Relaxed structures from a DFT study of MoCl5 adsorbed on bare Ti(0001)

They can include metastable forms and reference structures, such as a clean host or a free molecule. Learned potentials proposed many of the starting structures, and made any amorphous part.

A slab (Cl5MoTi64, net moment 7.6 μB), relaxed in r2SCAN+rVV10 with the first 32 atoms held:
70
Lattice="11.7103 0 0 -5.8552 10.1414 0 0 0 28" pbc="T T F"
Ti 0 1.69 5
Ti 2.928 1.69 5
Ti 5.855 1.69 5
Ti 8.783 1.69 5
Ti -1.464 4.226 5
Ti 1.464 4.226 5
Ti 4.391 4.226 5
Ti 7.319 4.226 5
Ti -2.928 6.761 5
Ti 0 6.761 5
Ti 2.928 6.761 5
Ti 5.855 6.761 5
Ti -4.391 9.296 5
Ti -1.464 9.296 5
Ti 1.464 9.296 5
Ti 4.391 9.296 5
Ti 1.464 0.845 7.313
Ti 4.391 0.845 7.313
Ti 7.319 0.845 7.313
Ti 10.246 0.845 7.313
Ti 0 3.381 7.313
Ti 2.928 3.381 7.313
Ti 5.855 3.381 7.313
Ti 8.783 3.381 7.313
Ti -1.464 5.916 7.313
Ti 1.464 5.916 7.313
Ti 4.391 5.916 7.313
Ti 7.319 5.916 7.313
Ti -2.928 8.451 7.313
Ti 0 8.451 7.313
Ti 2.928 8.451 7.313
Ti 5.855 8.451 7.313
Ti 2.921 1.609 9.64
Ti 8.774 1.654 9.742
Ti -1.454 4.199 9.74
Ti 1.397 4.238 9.725
Ti 4.448 4.282 9.74
Ti -2.944 6.775 9.693
Ti 0.054 6.784 9.719
Ti 4.408 9.327 9.725
Ti 0.02 1.719 9.772
Ti 5.821 1.77 9.795
Ti 7.285 4.2 9.822
Ti 2.942 6.71 9.799
Ti 5.81 6.774 9.78
Ti -1.433 9.245 9.766
Ti -4.369 9.303 9.776
Ti 1.436 9.349 9.767
Ti 2.915 3.329 11.822
Ti -1.464 5.938 11.832
Ti 10.243 0.856 11.942
Ti 8.811 3.35 11.9
Ti 7.382 5.972 11.925
Ti 0.061 8.39 11.95
Ti 2.931 8.468 11.9
Ti 5.825 8.491 11.911
Ti 4.372 0.81 11.951
Ti 1.456 0.898 11.97
Ti 7.282 0.905 12.012
Ti 1.425 5.89 12.006
Ti -2.909 8.416 11.969
Ti -0.032 3.379 12.063
Ti 4.384 5.917 12.084
Ti 5.731 3.357 12.175
Cl 2.813 0.031 13.838
Cl 6.067 5.259 13.802
Cl 1.448 4.159 13.868
Cl 5.778 1.56 13.979
Mo 3.417 2.432 13.954
Cl 3.983 3.823 15.771

A slab (Cl5MoTi64, net moment 8.8 μB), relaxed in r2SCAN+rVV10 with the first 32 atoms held:
70
Lattice="11.7103 0 0 -5.8552 10.1414 0 0 0 28" pbc="T T F"
Ti 0 1.69 5
Ti 2.928 1.69 5
Ti 5.855 1.69 5
Ti 8.783 1.69 5
Ti -1.464 4.226 5
Ti 1.464 4.226 5
Ti 4.391 4.226 5
Ti 7.319 4.226 5
Ti -2.928 6.761 5
Ti 0 6.761 5
Ti 2.928 6.761 5
Ti 5.855 6.761 5
Ti -4.391 9.296 5
Ti -1.464 9.296 5
Ti 1.464 9.296 5
Ti 4.391 9.296 5
Ti 1.464 0.845 7.313
Ti 4.391 0.845 7.313
Ti 7.319 0.845 7.313
Ti 10.246 0.845 7.313
Ti 0 3.381 7.313
Ti 2.928 3.381 7.313
Ti 5.855 3.381 7.313
Ti 8.783 3.381 7.313
Ti -1.464 5.916 7.313
Ti 1.464 5.916 7.313
Ti 4.391 5.916 7.313
Ti 7.319 5.916 7.313
Ti -2.928 8.451 7.313
Ti 0 8.451 7.313
Ti 2.928 8.451 7.313
Ti 5.855 8.451 7.313
Ti 2.858 6.801 9.52
Ti 4.41 4.113 9.678
Ti 0.004 6.78 9.712
Ti 5.962 6.801 9.677
Ti -1.478 9.304 9.75
Ti 1.449 9.283 9.712
Ti 8.82 1.639 9.752
Ti -0.058 1.724 9.759
Ti 2.933 1.727 9.79
Ti 5.866 1.716 9.791
Ti -1.401 4.218 9.752
Ti 1.534 4.199 9.805
Ti 7.298 4.237 9.831
Ti -2.945 6.739 9.791
Ti 4.449 9.249 9.805
Ti -4.42 9.273 9.79
Ti 4.371 5.927 11.586
Ti 1.419 0.871 11.845
Ti 7.333 0.813 11.856
Ti -1.429 5.919 11.855
Ti 1.516 5.997 11.914
Ti 2.884 8.366 11.913
Ti -0.028 8.467 11.948
Ti 4.381 0.808 11.987
Ti 10.269 0.783 12.046
Ti 8.847 3.343 11.982
Ti 0.065 3.392 12.046
Ti -2.901 8.478 11.987
Ti 2.969 3.447 12.137
Ti 5.861 3.432 12.127
Ti 7.277 5.885 12.127
Ti 5.818 8.382 12.137
Mo 3.397 6.49 13.575
Cl 4.413 2.375 13.884
Cl 7.477 4.135 13.909
Cl -4.242 7.667 13.884
Cl 1.716 4.59 13.985
Cl 4.202 8.896 13.984

A slab (Cl5MoTi64, net moment 9.9 μB), relaxed in rev-vdW-DF2 with the first 32 atoms held:
70
Lattice="11.6682 0 0 -5.8341 10.1049 0 0 0 27.8992" pbc="T T F"
Ti 0 1.684 4.982
Ti 2.917 1.684 4.982
Ti 5.834 1.684 4.982
Ti 8.751 1.684 4.982
Ti -1.459 4.211 4.982
Ti 1.459 4.211 4.982
Ti 4.375 4.211 4.982
Ti 7.293 4.211 4.982
Ti -2.917 6.737 4.982
Ti 0 6.737 4.982
Ti 2.917 6.737 4.982
Ti 5.834 6.737 4.982
Ti -4.375 9.262 4.982
Ti -1.459 9.262 4.982
Ti 1.459 9.262 4.982
Ti 4.375 9.262 4.982
Ti 1.459 0.842 7.287
Ti 4.375 0.842 7.287
Ti 7.293 0.842 7.287
Ti 10.209 0.842 7.287
Ti 0 3.369 7.287
Ti 2.918 3.369 7.287
Ti 5.834 3.369 7.287
Ti 8.751 3.369 7.287
Ti -1.459 5.895 7.287
Ti 1.459 5.895 7.287
Ti 4.375 5.895 7.287
Ti 7.293 5.895 7.287
Ti -2.917 8.421 7.287
Ti 0 8.421 7.287
Ti 2.918 8.421 7.287
Ti 5.834 8.421 7.287
Ti 8.671 1.66 9.592
Ti -1.503 4.189 9.587
Ti 7.229 4.17 9.592
Ti 4.383 4.269 9.61
Ti 1.508 9.257 9.615
Ti 2.934 1.711 9.678
Ti -0.069 1.766 9.685
Ti 1.421 4.211 9.716
Ti -2.884 6.647 9.686
Ti -0.015 6.73 9.706
Ti 2.934 6.75 9.66
Ti 5.895 6.839 9.733
Ti -4.367 9.273 9.654
Ti -1.433 9.275 9.681
Ti 4.491 9.265 9.734
Ti 5.74 1.636 9.787
Ti 8.713 3.341 11.737
Ti 7.293 0.779 11.812
Ti 10.065 0.905 11.848
Ti 2.995 3.413 11.834
Ti 5.78 3.405 11.804
Ti -0.075 3.505 11.847
Ti -1.361 5.763 11.834
Ti 4.397 5.896 11.819
Ti 2.924 8.434 11.822
Ti 0.077 8.465 11.839
Ti 1.312 0.91 11.859
Ti 7.289 5.738 11.855
Ti 1.537 5.942 11.869
Ti -2.927 8.26 11.862
Ti 4.126 0.703 12.031
Ti 5.909 8.457 12.041
Cl 11.386 0.161 13.817
Cl 2.722 1.962 13.815
Cl 7.301 7.253 13.823
Cl -1.312 8.976 13.817
Mo -3.698 9.656 13.859
Cl -3.677 9.672 16.255

A slab (Cl5MoTi64, net moment 3.2 μB), relaxed in vdW-DF2 with the first 32 atoms held:
70
Lattice="11.8977 0 0 -5.9488 10.3037 0 0 0 28.448" pbc="T T F"
Ti 0 1.717 5.08
Ti 2.975 1.717 5.08
Ti 5.949 1.717 5.08
Ti 8.924 1.717 5.08
Ti -1.487 4.294 5.08
Ti 1.487 4.294 5.08
Ti 4.461 4.294 5.08
Ti 7.436 4.294 5.08
Ti -2.975 6.869 5.08
Ti 0 6.869 5.08
Ti 2.975 6.869 5.08
Ti 5.949 6.869 5.08
Ti -4.461 9.445 5.08
Ti -1.487 9.445 5.08
Ti 1.487 9.445 5.08
Ti 4.461 9.445 5.08
Ti 1.487 0.859 7.43
Ti 4.461 0.859 7.43
Ti 7.436 0.859 7.43
Ti 10.41 0.859 7.43
Ti 0 3.435 7.43
Ti 2.975 3.435 7.43
Ti 5.949 3.435 7.43
Ti 8.924 3.435 7.43
Ti -1.487 6.011 7.43
Ti 1.487 6.011 7.43
Ti 4.461 6.011 7.43
Ti 7.436 6.011 7.43
Ti -2.975 8.586 7.43
Ti 0 8.586 7.43
Ti 2.975 8.586 7.43
Ti 5.949 8.586 7.43
Ti 8.875 1.686 9.785
Ti -1.522 4.276 9.768
Ti 4.459 4.333 9.803
Ti 7.381 4.278 9.786
Ti 2.997 6.885 9.84
Ti 1.515 9.435 9.807
Ti -4.444 9.462 9.85
Ti -0.059 1.774 9.886
Ti 2.988 1.756 9.884
Ti 1.474 4.298 9.888
Ti -2.958 6.795 9.887
Ti 0.001 6.873 9.881
Ti 6.012 6.967 9.937
Ti -1.45 9.444 9.887
Ti 4.572 9.452 9.937
Ti 5.882 1.684 9.952
Ti 7.454 0.805 12.027
Ti 8.883 3.407 11.959
Ti 5.912 3.478 12.023
Ti -0.066 3.571 12.045
Ti -1.389 5.887 12.035
Ti 4.474 6.012 12.038
Ti 2.978 8.592 12.042
Ti 1.377 0.907 12.118
Ti 10.27 0.931 12.115
Ti 3.033 3.51 12.101
Ti 7.437 5.85 12.121
Ti 1.568 6.057 12.093
Ti -2.987 8.463 12.118
Ti 0.097 8.595 12.105
Ti 4.264 0.744 12.244
Ti 6.04 8.635 12.276
Cl 11.575 0.173 14.155
Cl 2.909 2.055 14.158
Cl 7.427 7.36 14.159
Cl -1.225 9.225 14.159
Mo -3.733 9.864 14.186
Cl -3.734 9.868 16.64

A slab (Cl5MoTi64, net moment 9.7 μB), relaxed in rev-vdW-DF2 with the first 32 atoms held:
70
Lattice="11.6682 0 0 -5.8341 10.1049 0 0 0 27.8992" pbc="T T F"
Ti 0 1.684 4.982
Ti 2.917 1.684 4.982
Ti 5.834 1.684 4.982
Ti 8.751 1.684 4.982
Ti -1.459 4.211 4.982
Ti 1.459 4.211 4.982
Ti 4.375 4.211 4.982
Ti 7.293 4.211 4.982
Ti -2.917 6.737 4.982
Ti 0 6.737 4.982
Ti 2.917 6.737 4.982
Ti 5.834 6.737 4.982
Ti -4.375 9.262 4.982
Ti -1.459 9.262 4.982
Ti 1.459 9.262 4.982
Ti 4.375 9.262 4.982
Ti 1.459 0.842 7.287
Ti 4.375 0.842 7.287
Ti 7.293 0.842 7.287
Ti 10.209 0.842 7.287
Ti 0 3.369 7.287
Ti 2.918 3.369 7.287
Ti 5.834 3.369 7.287
Ti 8.751 3.369 7.287
Ti -1.459 5.895 7.287
Ti 1.459 5.895 7.287
Ti 4.375 5.895 7.287
Ti 7.293 5.895 7.287
Ti -2.917 8.421 7.287
Ti 0 8.421 7.287
Ti 2.918 8.421 7.287
Ti 5.834 8.421 7.287
Ti -1.607 9.363 9.486
Ti 1.653 9.369 9.497
Ti 8.796 1.754 9.645
Ti 4.478 4.133 9.642
Ti 7.236 4.123 9.63
Ti -1.632 4.307 9.623
Ti -0.003 6.508 9.6
Ti 0.017 1.636 9.733
Ti 5.836 1.621 9.747
Ti 2.844 1.701 9.674
Ti 1.579 4.269 9.713
Ti 2.793 6.753 9.745
Ti 5.87 6.799 9.668
Ti -2.826 6.813 9.752
Ti 4.41 9.162 9.758
Ti -4.419 9.277 9.79
Ti 0.005 8.401 11.321
Ti -0.104 3.504 11.683
Ti 4.411 5.802 11.746
Ti 3.066 3.405 11.819
Ti 8.738 3.37 11.822
Ti 7.289 5.742 11.797
Ti 7.363 0.705 11.867
Ti 4.346 0.756 11.88
Ti 10.13 0.79 11.876
Ti 2.73 8.398 11.927
Ti -2.729 8.514 11.935
Ti 1.514 0.894 12.005
Ti 5.893 3.255 12.008
Ti 5.86 8.307 12.006
Ti -1.365 5.907 12.146
Ti 1.331 5.892 12.223
Mo 0.011 8.79 13.475
Cl 1.405 3.097 13.573
Cl 11.572 0.023 13.723
Cl -3.994 7.293 13.665
Cl 5.869 1.13 13.837
Cl -0.06 6.436 14.242

A slab (Cl5MoTi64, net moment 2.9 μB), relaxed in vdW-DF2 with the first 32 atoms held:
70
Lattice="11.8977 0 0 -5.9488 10.3037 0 0 0 28.448" pbc="T T F"
Ti 0 1.717 5.08
Ti 2.975 1.717 5.08
Ti 5.949 1.717 5.08
Ti 8.924 1.717 5.08
Ti -1.487 4.294 5.08
Ti 1.487 4.294 5.08
Ti 4.461 4.294 5.08
Ti 7.436 4.294 5.08
Ti -2.975 6.869 5.08
Ti 0 6.869 5.08
Ti 2.975 6.869 5.08
Ti 5.949 6.869 5.08
Ti -4.461 9.445 5.08
Ti -1.487 9.445 5.08
Ti 1.487 9.445 5.08
Ti 4.461 9.445 5.08
Ti 1.487 0.859 7.43
Ti 4.461 0.859 7.43
Ti 7.436 0.859 7.43
Ti 10.41 0.859 7.43
Ti 0 3.435 7.43
Ti 2.975 3.435 7.43
Ti 5.949 3.435 7.43
Ti 8.924 3.435 7.43
Ti -1.487 6.011 7.43
Ti 1.487 6.011 7.43
Ti 4.461 6.011 7.43
Ti 7.436 6.011 7.43
Ti -2.975 8.586 7.43
Ti 0 8.586 7.43
Ti 2.975 8.586 7.43
Ti 5.949 8.586 7.43
Ti -1.653 9.539 9.687
Ti 1.672 9.561 9.689
Ti 8.945 1.774 9.828
Ti 4.534 4.22 9.818
Ti 7.388 4.22 9.818
Ti -1.622 4.364 9.813
Ti -0.007 6.651 9.776
Ti 5.94 1.644 9.944
Ti 0.027 1.665 9.943
Ti 2.914 1.738 9.891
Ti 1.599 4.358 9.918
Ti 2.855 6.909 9.917
Ti 5.985 6.91 9.858
Ti 4.496 9.344 9.944
Ti -2.882 6.917 9.959
Ti -4.505 9.426 9.972
Ti -0.012 8.587 11.568
Ti 8.935 3.439 12.035
Ti -0.074 3.544 11.954
Ti 4.474 5.929 11.971
Ti 4.443 0.744 12.142
Ti 7.517 0.736 12.116
Ti 10.314 0.819 12.101
Ti 3.102 3.477 12.071
Ti 7.435 5.854 12.059
Ti 1.56 0.836 12.237
Ti 5.986 3.38 12.17
Ti 5.945 8.454 12.221
Ti 2.771 8.592 12.168
Ti -2.798 8.659 12.177
Ti -1.353 5.971 12.351
Ti 1.417 6.076 12.4
Mo 0.115 8.922 13.789
Cl 1.473 2.955 13.899
Cl -4.092 7.429 13.985
Cl 5.777 10.281 14.007
Cl 6.004 1.147 14.179
Cl 0.007 6.474 14.521
